{"formula": "the reaction AlH(acac)* → AlH* + acac* on Ru(0001)", "case": "acac: acetylacetonate", "xc": "optB88-vdW//rev-vdW-DF2", "remark": "this method puts whole depositions too far uphill", "energy change of the surface reaction, each species adsorbed on its own [eV]": 1.11}
{"formula": "amorphous HfO2 surface bearing 6.7 OH groups per nm²", "case": "reaction [C4H12NSi]* + Ru(tmm)(CO)3 → [C4H12NSi]Ru(tmm)(CO)2* + CO (Ru(tmm)(CO)3 = tricarbonyl(trimethylenemethane)ruthenium) at a full inhibitor layer of bis(dimethylamino)dimethylsilane (bound by SiMe2(NMe2)2 + H* → SiC4H12N* + C2H7N; 1.7 per nm²), 1.19 nm² periodic slab model", "xc": "ωB97M-V//r2SCAN+rVV10", "remark": "not checked against measurements; one patch of a glass that a learned potential made", "final-state energy with products adsorbed, relative to reactants at infinite separation [eV]": 0.71, "ΔEr for non-interacting reactants going to non-interacting products [eV]": 0.72}
{"formula": "amorphous SiO2 with 4.1 OH per nm², carrying the product of O-H* + RuCp2 → O-Ru(C5H5)* + CpH", "case": "reaction Ru(C5H5)* + H2 → RuH* + CpH, 1.45 nm² periodic slab model", "xc": "HSE06-D3(BJ)//r2SCAN+rVV10", "remark": "not checked against measurements; one patch of a glass that a learned potential made; the precursor's own reaction is doubtful; the slab has a lower form", "final-state energy with products adsorbed, relative to reactants at infinite separation [eV]": 0.12, "ΔEr for non-interacting reactants going to non-interacting products [eV]": 3.87, "E(separated products) − E(separated reactants), with the surface annealed [eV]": 2.49, "desorption energy of the gaseous by-product [eV]": 3.75}
{"formula": "the reaction CH2NH* → CH2* + NH* on Si/Ti-terminated C54-TiSi2(131) (axes a < b < c)", "xc": "RPBE//rev-vdW-DF2", "remark": "not checked against measurements", "energy change of the surface reaction, each species adsorbed on its own [eV]": -0.91}
{"formula": "*SiBr2CH3 → *SiBrCH3 + *Br on t-WSi2(112) (tetragonal phase, Si-terminated)", "xc": "r2SCAN+rVV10//rev-vdW-DF2", "remark": "not checked against measurements", "energy change of the surface reaction, each species adsorbed on its own [eV]": -0.51}
{"formula": "otherwise H-terminated 4H-SiC(000-1)", "case": "reaction Cl* + H* → HCl(g) (recombinative desorption) at two neighbouring top atoms (C-Cl and C-H), 0.98 nm² simulation cell", "xc": "RPBE//r2SCAN+rVV10", "remark": "not checked against measurements", "reaction energy to the separated products [eV]": 2.98}
{"formula": "SiN* + * → N* + Si* on Al-terminated RuAl(100), with * a surface site", "xc": "RPBE//rev-vdW-DF2", "remark": "not checked against measurements", "energy change of the surface reaction, each species adsorbed on its own [eV]": 0.01}
{"formula": "reaction Rh(Cp)* + O* → Rh(cyclo[CCHCHCHCH])* + OH* on Rh(211)", "xc": "r2SCAN+rVV10//rev-vdW-DF2", "remark": "this method puts whole depositions too far uphill; the slab's lower magnetic state isn't used", "energy change of the surface reaction, each species adsorbed on its own [eV]": -0.03}
{"formula": "porous OSG (SiCOH) network of composition Si27C18O45H54 with three Si atoms for every two methyl groups", "case": "reaction Si-CH3 + HF → Si-F + CH4 of one molecule with one Si-CH3 bond, lowest located in a site search for this bond type", "xc": "r2SCAN on r2SCAN+rVV10 geometries", "remark": "the same calculation in r2SCAN+rVV10 missed its lab check on reaction energies; the glass is a bond-switching model", "overall reaction energy from the separated molecule and glass to the reacted glass and gaseous by-product (negative if exothermic) [eV]": -1.82}
{"formula": "dissociation of adsorbed MoOI into adsorbed MoI and O on Mo(111)", "xc": "optB88-vdW//rev-vdW-DF2", "remark": "this method puts whole depositions too far uphill", "energy change of the surface reaction, each species adsorbed on its own [eV]": 0.26}
{"formula": "dissociation of adsorbed SiBr(CH3)3 into adsorbed Si(CH3)3 and Br on W(110)", "xc": "optB88-vdW//rev-vdW-DF2", "remark": "not checked against measurements", "energy change of the surface reaction, each species adsorbed on its own [eV]": -1.45}
{"formula": "the reaction NH* + O* → OH* + N* on Si-terminated NbSi2(10-12)", "xc": "RPBE//rev-vdW-DF2", "remark": "not checked against measurements; the surface itself rearranges", "energy change of the surface reaction, each species adsorbed on its own [eV]": 0.73}